First-principles data

Formula	Theory	Remark	G_ads (harmonic), 10 Pa, 200 °C [eV]	G_ads (harmonic), 10 Pa, 300 °C [eV]	G_ads (harmonic), 10 Pa, 400 °C [eV]
H2O on Al/Cu-terminated θ-CuAl2(101)	rev-vdW-DF2	this method missed its lab check on binding energies	0.55	0.77	0.99
surface-bound AlH(CH3)Cl on aluminum-terminated NiAl(100)	RPBE//rev-vdW-DF2	the same calculation in rev-vdW-DF2 missed its lab check on binding energies	-0.51	-0.24	0.02
CO on η2-CuAl(001) with mixed Al/Cu termination (cell axes ordered b < c < a)	optB88-vdW//rev-vdW-DF2	the same calculation in rev-vdW-DF2 missed its lab check on binding energies	0.30	0.51	0.73